Calculated properties

crystal  system  method  remark  mean length of the stretching bonds [Å]  Cartesian force constant between the bond's two atoms (along the bond) [eV/Å²]  share of the named motion in the band [%]
α-cristobalite SiO2(101) slab bearing 4.9 single silanols (≡Si-OH) per square nanometer of surface  band of the Si-O stretch of O bonded to Hf and Si (mixed with the Hf-O stretch of O bonded to Hf and Si; motion of the slab's own bonds; one mode per cell) at the reacting site after the step O-HfCl3* + HCOOH → O-HfCl2(O2CH)* + HCl (earlier: HfCl4 binds at O-H and loses Cl as HCl), computational cell 1.6 nm² in area  r2SCAN+rVV10  the product may have lower forms  1.617  24.1  54